Calculated properties

crystal	system	theory	remark	final kinetic energy of the remaining atoms after 701 fs [eV]	final ΔE_pot (t = 701 fs) [eV]	energy extracted by the damping forces emulating the rest of the solid over the whole 701 fs run [eV]
bare Mo(110)	one impact of a neutral 75 eV Ar atom, incident along the normal, aimed at a point 0.1 Å from the highest Mo atom, on a line that passes 0.10 Å from Mo at the top and 1.47 Å from Mo 2.1 Å below the top, slab at 0 K	r2SCAN molecular dynamics	one trajectory, not a mean	8.56	11.59	38.89